Calculated properties

With r2SCAN meta-GGA, we obtain for the Mg-Au-Al compound MgAuAl3 (Cmcm, orthorhombic) a density of 5.64 g/cm³, a cohesive energy of 3.39 eV/atom and a states at Fermi level of 0.399 per eV per atom.
With r2SCAN+U, we obtain for CaCu3Tc4O12 (calcium copper technetium oxide) (Im-3, cubic) a density of 6.42 g/cm³.
Calculations on titanium(IV) fluoride (TiF4) (P63/m, hexagonal) with r2SCAN+U+rVV10 yield a net moment of 0.00 μB per atom.
With r2SCAN+rVV10, we obtain for CdIn2SnAs4 (cadmium indium tin arsenide) (I-42m, tetragonal) a net moment of 0.00 μB per atom.